Calculated properties

## Sn3Ge4Si5 (space group Cm)
DFT (r2SCAN) results
unit-cell edge length a: 21.30 Å
unit-cell parameter b: 4.070 Å
unit-cell edge length c: 6.741 Å

## Ta2WMn (space group Fm-3m), Cr substituting for W, 25% Cr
DFT (r2SCAN) results
unit-cell edge length a: 6.253 Å
average nearest-neighbor distance at the 8-coordinate dopant site: 2.679 Å
change in average atomic volume: -1.860 %

## Zn2SiO4-II, Cr_Si defect, 1/4 substitution
DFT (r2SCAN) results
unit-cell edge length a: 7.032 Å
unit-cell edge length c: 6.517 Å
average nearest-neighbor distance at the 4-coordinate dopant site: 1.773 Å
change in average atomic volume: 1.737 %

## AgCu2PS4 (space group Pmn21, No. 31), Fe_Cu defect, 1/8 substitution
DFT (r2SCAN) results
unit-cell edge length a: 7.644 Å
unit-cell parameter b: 6.288 Å
unit-cell edge length c: 6.170 Å
average nearest-neighbor distance at the 4-coordinate dopant site: 2.285 Å
change in average atomic volume: 0.371 %

## Ta2GaC MAX phase (space group P63/mmc), S substituting for C, 1 in 8
DFT (r2SCAN) results
unit-cell edge length a: 3.144 Å
unit-cell edge length c: 13.55 Å
average nearest-neighbor distance at the 6-coordinate dopant site: 2.333 Å
change in average atomic volume: 2.329 %

## Al7N2As5 (space group Cm, No. 8), Se_As defect (site 3 of 3), 1/10 substitution
DFT (r2SCAN) results
unit-cell edge length a: 6.376 Å
unit-cell parameter b: 26.75 Å
unit-cell edge length c: 3.744 Å
average nearest-neighbor distance at the 4-coordinate dopant site: 2.534 Å
change in average atomic volume: 0.099 %

## wurtzite CdTe (space group P63mc), Sn substituting for Te, 1 in 18
hybrid DFT (HSE06) results
unit-cell edge length a: 4.623 Å
unit-cell edge length c: 7.670 Å
average nearest-neighbor distance at the 4-coordinate dopant site: 2.884 Å
change in average atomic volume: 0.352 %

## YSc2Al3N6 (space group P-3m1), S substituting for N (next to 6 Al), 1 in 24
DFT (PBEsol) results
unit-cell edge length a: 3.089 Å
unit-cell edge length c: 15.23 Å
average nearest-neighbor distance at the 6-coordinate dopant site: 2.311 Å
change in average atomic volume: 2.411 %

## Pb3Sn3S4Se2 (space group Cm, No. 8)
DFT (PBEsol) results
unit-cell edge length a: 7.212 Å
unit-cell parameter b: 4.164 Å
unit-cell edge length c: 20.40 Å
theoretical density: 6.852 g/cc
avg. NN distance r_NN: 2.918 Å
avg. distance from Se to its 6 NNs: 2.984 Å

## ordered Hf0.5Zr1.5N (space group P-3m1, No. 164)
DFT (r2SCAN) results
unit-cell edge length a: 6.541 Å
unit-cell edge length c: 5.236 Å

## IrCo4Al5 (space group P4/mmm, No. 123)
DFT (r2SCAN) results
unit-cell edge length a: 2.870 Å
unit-cell edge length c: 14.25 Å
theoretical density: 7.964 g/cc
avg. NN distance r_NN: 2.469 Å
shortest interatomic contact: 2.455 Å

## Au3AgCu2 (space group P4/mmm)
DFT (r2SCAN) results
unit-cell edge length a: 2.889 Å
unit-cell edge length c: 11.13 Å
theoretical density: 14.76 g/cc
avg. NN distance r_NN: 2.713 Å
shortest interatomic contact: 2.676 Å